DFT results

At the DFT (r2SCAN) level, La2CrNpS6 [P21/c] shows a magnetic moment of 0.70 μ_B/atom.